First-principles data

ScPSe3S [P-1]; r2SCAN+rVV10; average atomic basin volume of scandium from Bader analysis 11.1 Å^3; average atomic basin volume of phosphorus from Bader analysis 13.1 Å^3; average atomic basin volume of selenium from Bader analysis 30.6 Å^3; average atomic basin volume of sulfur from Bader analysis 30.3 Å^3
Li3Pu2HfSe6 [C2/m]; r²SCAN; average atomic basin volume of lithium from Bader analysis 4.1 Å^3; average atomic basin volume of plutonium from Bader analysis 21.8 Å^3; average atomic basin volume of hafnium from Bader analysis 13.8 Å^3; average atomic basin volume of selenium from Bader analysis 35.0 Å^3
RbKSnSe3 [P-1]; r2SCAN+rVV10; average atomic basin volume of rubidium from Bader analysis 29.4 Å^3; average atomic basin volume of potassium from Bader analysis 22.7 Å^3; average atomic basin volume of tin from Bader analysis 21.5 Å^3; average atomic basin volume of selenium from Bader analysis 43.6 Å^3
Hf4ZnC2As [P-6m2]; r²SCAN; average atomic basin volume of hafnium from Bader analysis 13.3 Å^3; average atomic basin volume of zinc from Bader analysis 23.9 Å^3; average atomic basin volume of carbon from Bader analysis 14.4 Å^3; average atomic basin volume of arsenic from Bader analysis 22.3 Å^3
HgMn5Cl12 [C2/m]; r2SCAN+U+rVV10; average atomic basin volume of mercury from Bader analysis 19.3 Å^3; average atomic basin volume of manganese from Bader analysis 11.3 Å^3; average atomic basin volume of chlorine from Bader analysis 28.5 Å^3
NaLi2TiCl6 [P1]; r2SCAN+U; average atomic basin volume of sodium from Bader analysis 9.0 Å^3; average atomic basin volume of lithium from Bader analysis 3.8 Å^3; average atomic basin volume of titanium from Bader analysis 9.6 Å^3; average atomic basin volume of chlorine from Bader analysis 31.0 Å^3
Zr2TaRu3 [Cmmm]; r²SCAN; average atomic basin volume of zirconium from Bader analysis 12.8 Å^3; average atomic basin volume of tantalum from Bader analysis 14.2 Å^3; average atomic basin volume of ruthenium from Bader analysis 20.1 Å^3
YMgB14 [Imma]; r²SCAN; average atomic basin volume of yttrium from Bader analysis 13.8 Å^3; average atomic basin volume of magnesium from Bader analysis 4.4 Å^3; average atomic basin volume of boron from Bader analysis 8.0 Å^3
TiOSCl6 [P-1]; r2SCAN+U+rVV10; average atomic basin volume of titanium from Bader analysis 8.2 Å^3; average atomic basin volume of oxygen from Bader analysis 15.1 Å^3; average atomic basin volume of sulfur from Bader analysis 14.9 Å^3; average atomic basin volume of chlorine from Bader analysis 29.7 Å^3
ZrMoCr [Imma]; r²SCAN; average atomic basin volume of zirconium from Bader analysis 15.2 Å^3; average atomic basin volume of molybdenum from Bader analysis 21.0 Å^3; average atomic basin volume of chromium from Bader analysis 15.4 Å^3
GdVO2(SeO3)2 [P21/m]; r²SCAN; average atomic basin volume of gadolinium from Bader analysis 14.0 Å^3; average atomic basin volume of vanadium from Bader analysis 6.7 Å^3; average atomic basin volume of selenium from Bader analysis 14.4 Å^3; average atomic basin volume of oxygen from Bader analysis 13.8 Å^3
TiNi4Ir [F-43m]; r²SCAN; average atomic basin volume of titanium from Bader analysis 9.2 Å^3; average atomic basin volume of nickel from Bader analysis 10.7 Å^3; average atomic basin volume of iridium from Bader analysis 18.7 Å^3